DFT results

At the r2SCAN level, the Os_Ga defect in InGaZnO4 (indium gallium zinc oxide) in P2/m, no. 10 (chemically ordered cations, lowest-energy relaxed structure in each charge state) (remark: the supercell may bias an open shell's anisotropy; not checked against measurements) shows a ∂E^f/∂ε_biax, (001) plane, tensile ε > 0, q = +3, E_F = VBM of 53 meV/% and a dE_f/dε (uniaxial stress ∥ [100], tensile ε > 0, q = +3, E_F = E_VBM) of -12 meV/%.